First-principles data

Task: estimate the r2SCAN+rVV10//rev-vdW-DF2 result for cyclo[CH(SiCl3)CHCHCHCH] adsorbed on Si-terminated C49-TiSi2(021) (axes a < c < b) (remark: the same calculation in rev-vdW-DF2 missed its lab check on binding energies).
Answer: Gibbs free energy change on adsorption (harmonic) at 200 °C and 10 Pa 0.14 eV, Gibbs free energy change on adsorption (harmonic) at 300 °C and 10 Pa 0.45 eV and Gibbs free energy change on adsorption (harmonic) at 400 °C and 10 Pa 0.75 eV

Task: estimate the optB88-vdW//rev-vdW-DF2 result for SiFI₃ adsorbed on the Ni/Si-terminated NiSi(111) surface (remark: the same calculation in rev-vdW-DF2 missed its lab check on binding energies).
Answer: Gibbs free energy change on adsorption (harmonic) at 200 °C and 10 Pa 0.52 eV, Gibbs free energy change on adsorption (harmonic) at 300 °C and 10 Pa 0.79 eV and Gibbs free energy change on adsorption (harmonic) at 400 °C and 10 Pa 1.05 eV

Q: What does r2SCAN+rVV10//rev-vdW-DF2 give for NH₃ adsorbed on Si-terminated t-MoSi₂(112) (remark: the same calculation in rev-vdW-DF2 missed its lab check on binding energies)?
A: The Gibbs free energy change on adsorption (harmonic) at 200 °C and 10 Pa is 0.06 eV, the Gibbs free energy change on adsorption (harmonic) at 300 °C and 10 Pa is 0.28 eV and the Gibbs free energy change on adsorption (harmonic) at 400 °C and 10 Pa is 0.50 eV.

Task: estimate the r2SCAN+rVV10//rev-vdW-DF2 result for SiI₂ on Si-terminated RhSi(011) (MnP prototype, axes b < a < c) (remark: the same calculation in rev-vdW-DF2 missed its lab check on binding energies; some starts fell apart, so it may be short-lived).
Answer: Gibbs free energy change on adsorption (harmonic) at 200 °C and 10 Pa -2.02 eV, Gibbs free energy change on adsorption (harmonic) at 300 °C and 10 Pa -1.75 eV and Gibbs free energy change on adsorption (harmonic) at 400 °C and 10 Pa -1.49 eV

Task: estimate the r2SCAN+rVV10//rev-vdW-DF2 result for SiBr₃N(CH₃)₂ surface species on a Mo₅Si₃(110) slab with silicon termination (remark: the same calculation in rev-vdW-DF2 missed its lab check on binding energies).
Answer: Gibbs free energy change on adsorption (harmonic) at 200 °C and 10 Pa 0.72 eV, Gibbs free energy change on adsorption (harmonic) at 300 °C and 10 Pa 1.00 eV and Gibbs free energy change on adsorption (harmonic) at 400 °C and 10 Pa 1.28 eV

Q: What does rev-vdW-DF2 give for adsorbed AlF on Rh(211) (remark: this method missed its lab check on binding energies)?
A: The Gibbs free energy change on adsorption (harmonic) at 200 °C and 10 Pa is -2.66 eV, the Gibbs free energy change on adsorption (harmonic) at 300 °C and 10 Pa is -2.42 eV and the Gibbs free energy change on adsorption (harmonic) at 400 °C and 10 Pa is -2.19 eV.

Task: estimate the r2SCAN+rVV10//rev-vdW-DF2 result for adsorbed Mo(CH₂CHCHCH₂)₃ on Mo(110) (remark: the same calculation in rev-vdW-DF2 missed its lab check on binding energies; some starts fell apart, so it may be short-lived).
Answer: Gibbs free energy change on adsorption (harmonic) at 200 °C and 10 Pa -5.88 eV, Gibbs free energy change on adsorption (harmonic) at 300 °C and 10 Pa -5.58 eV and Gibbs free energy change on adsorption (harmonic) at 400 °C and 10 Pa -5.28 eV

Q: What does RPBE//rev-vdW-DF2 give for Ru(EtCp)(dmpd) adsorbed on Ru(10-15) (dmpd: 2,4-dimethylpentadienyl) (remark: the same calculation in rev-vdW-DF2 missed its lab check on binding energies)?
A: The Gibbs free energy change on adsorption (harmonic) at 200 °C and 10 Pa is -0.24 eV, the Gibbs free energy change on adsorption (harmonic) at 300 °C and 10 Pa is 0.04 eV and the Gibbs free energy change on adsorption (harmonic) at 400 °C and 10 Pa is 0.32 eV.

Task: estimate the optB88-vdW//rev-vdW-DF2 result for CH₃OH surface species on an Al₃Ti(110) slab with aluminum termination (remark: the same calculation in rev-vdW-DF2 missed its lab check on binding energies).
Answer: Gibbs free energy change on adsorption (harmonic) at 200 °C and 10 Pa 0.46 eV, Gibbs free energy change on adsorption (harmonic) at 300 °C and 10 Pa 0.69 eV and Gibbs free energy change on adsorption (harmonic) at 400 °C and 10 Pa 0.92 eV

Task: estimate the rev-vdW-DF2 result for adsorbed IrO₃ on Ir(111) (remark: this method missed its lab check on binding energies).
Answer: Gibbs free energy change on adsorption (harmonic) at 200 °C and 10 Pa -1.75 eV, Gibbs free energy change on adsorption (harmonic) at 300 °C and 10 Pa -1.47 eV and Gibbs free energy change on adsorption (harmonic) at 400 °C and 10 Pa -1.19 eV

Q: What does r2SCAN+rVV10//rev-vdW-DF2 give for CHCCHCO surface species on a CoSi₂(111) slab with silicon termination (remark: the same calculation in rev-vdW-DF2 missed its lab check on binding energies)?
A: The Gibbs free energy change on adsorption (harmonic) at 200 °C and 10 Pa is -1.97 eV, the Gibbs free energy change on adsorption (harmonic) at 300 °C and 10 Pa is -1.63 eV and the Gibbs free energy change on adsorption (harmonic) at 400 °C and 10 Pa is -1.31 eV.

Q: What does optB88-vdW//rev-vdW-DF2 give for cyclo[C(CH₃)(SiH₃)CHCHCHCH]/PtSi(011), Si-terminated (axes b < a < c) (remark: the same calculation in rev-vdW-DF2 missed its lab check on binding energies)?
A: The Gibbs free energy change on adsorption (harmonic) at 200 °C and 10 Pa is -0.36 eV, the Gibbs free energy change on adsorption (harmonic) at 300 °C and 10 Pa is -0.06 eV and the Gibbs free energy change on adsorption (harmonic) at 400 °C and 10 Pa is 0.23 eV.

Q: What does rev-vdW-DF2 give for SiI₃OC(CH₃)(CHC(CH₃)(O)) adsorbed on Co/Si-terminated CoSi(100) (remark: this method missed its lab check on binding energies; a lower, chelated state may have been missed)?
A: The Gibbs free energy change on adsorption (harmonic) at 200 °C and 10 Pa is -1.20 eV, the Gibbs free energy change on adsorption (harmonic) at 300 °C and 10 Pa is -0.87 eV and the Gibbs free energy change on adsorption (harmonic) at 400 °C and 10 Pa is -0.54 eV.

Q: What does rev-vdW-DF2 give for Mo(N(CH₃)₂)4 on Si-terminated Mo₃Si(110) (remark: this method missed its lab check on binding energies; an adsorbed state has a lower form, perhaps behind a barrier)?
A: The Gibbs free energy change on adsorption (harmonic) at 200 °C and 10 Pa is 0.16 eV, the Gibbs free energy change on adsorption (harmonic) at 300 °C and 10 Pa is 0.44 eV and the Gibbs free energy change on adsorption (harmonic) at 400 °C and 10 Pa is 0.71 eV.

Q: What does r2SCAN+rVV10//rev-vdW-DF2 give for Cl* on Al/Rh-terminated RhAl(110) (remark: the same calculation in rev-vdW-DF2 missed its lab check on binding energies)?
A: The Gibbs free energy change on adsorption (harmonic) at 200 °C and 10 Pa is -2.70 eV, the Gibbs free energy change on adsorption (harmonic) at 300 °C and 10 Pa is -2.50 eV and the Gibbs free energy change on adsorption (harmonic) at 400 °C and 10 Pa is -2.29 eV.

Task: estimate the r2SCAN+rVV10//rev-vdW-DF2 result for SiBr₃CH₃ adsorbed on Si-terminated t-WSi₂(112) (remark: the same calculation in rev-vdW-DF2 missed its lab check on binding energies).
Answer: Gibbs free energy change on adsorption (harmonic) at 200 °C and 10 Pa 0.75 eV, Gibbs free energy change on adsorption (harmonic) at 300 °C and 10 Pa 1.01 eV and Gibbs free energy change on adsorption (harmonic) at 400 °C and 10 Pa 1.26 eV

Q: What does rev-vdW-DF2 give for TaCl₄ surface species on a TaSi₂(10-12) slab with silicon termination (remark: this method missed its lab check on binding energies; some starts fell apart, so it may be short-lived)?
A: The Gibbs free energy change on adsorption (harmonic) at 200 °C and 10 Pa is -1.12 eV, the Gibbs free energy change on adsorption (harmonic) at 300 °C and 10 Pa is -0.83 eV and the Gibbs free energy change on adsorption (harmonic) at 400 °C and 10 Pa is -0.54 eV.

Q: What does rev-vdW-DF2 give for AlF₂I adsorbed on the Al/Ir-terminated IrAl(110) surface (remark: this method missed its lab check on binding energies; a pose with a barely broken bond is lower; some starts fell apart, so it may be short-lived)?
A: The Gibbs free energy change on adsorption (harmonic) at 200 °C and 10 Pa is -1.28 eV, the Gibbs free energy change on adsorption (harmonic) at 300 °C and 10 Pa is -1.01 eV and the Gibbs free energy change on adsorption (harmonic) at 400 °C and 10 Pa is -0.74 eV.

Q: What does RPBE//rev-vdW-DF2 give for HF adsorbed on Al-terminated γ-TiAl(110) (remark: the same calculation in rev-vdW-DF2 missed its lab check on binding energies; some starts fell apart, so it may be short-lived)?
A: The Gibbs free energy change on adsorption (harmonic) at 200 °C and 10 Pa is 0.76 eV, the Gibbs free energy change on adsorption (harmonic) at 300 °C and 10 Pa is 0.94 eV and the Gibbs free energy change on adsorption (harmonic) at 400 °C and 10 Pa is 1.12 eV.

Task: estimate the rev-vdW-DF2 result for C₂H₆ adsorbate on Ru/Si-terminated RuSi(110) in the CsCl structure (remark: this method missed its lab check on binding energies).
Answer: Gibbs free energy change on adsorption (harmonic) at 200 °C and 10 Pa 0.73 eV, Gibbs free energy change on adsorption (harmonic) at 300 °C and 10 Pa 0.92 eV and Gibbs free energy change on adsorption (harmonic) at 400 °C and 10 Pa 1.11 eV

Q: What does optB88-vdW//rev-vdW-DF2 give for adsorbed CH₃NNH on Pt(111) (remark: the same calculation in rev-vdW-DF2 missed its lab check on binding energies)?
A: The Gibbs free energy change on adsorption (harmonic) at 200 °C and 10 Pa is -0.28 eV, the Gibbs free energy change on adsorption (harmonic) at 300 °C and 10 Pa is -0.02 eV and the Gibbs free energy change on adsorption (harmonic) at 400 °C and 10 Pa is 0.24 eV.

Q: What does rev-vdW-DF2 give for HCOOH adsorbed on Ni(111) (remark: this method missed its lab check on binding energies)?
A: The Gibbs free energy change on adsorption (harmonic) at 200 °C and 10 Pa is 0.53 eV, the Gibbs free energy change on adsorption (harmonic) at 300 °C and 10 Pa is 0.77 eV and the Gibbs free energy change on adsorption (harmonic) at 400 °C and 10 Pa is 1.01 eV.

Task: estimate the optB88-vdW//rev-vdW-DF2 result for CH₃CH(CH₃)NCHCH₃ adsorbed on Al-terminated theta-CuAl₂(001) (remark: the same calculation in rev-vdW-DF2 missed its lab check on binding energies).
Answer: Gibbs free energy change on adsorption (harmonic) at 200 °C and 10 Pa -0.79 eV, Gibbs free energy change on adsorption (harmonic) at 300 °C and 10 Pa -0.49 eV and Gibbs free energy change on adsorption (harmonic) at 400 °C and 10 Pa -0.19 eV